At the r²SCAN+rVV10 level, K2P in R-3m shows a crystallographic density D_x of 1.99 g/cm3, a formation energy ΔE_cp relative to the most competing phases of 30 meV atom⁻¹ and a cohesive energy per atom of 2.22 eV atom⁻¹. At the r²SCAN+rVV10 level, PrBi2AuO4 in P4/mmm, no. 123 shows a ΔE_f of -1.81 eV atom⁻¹.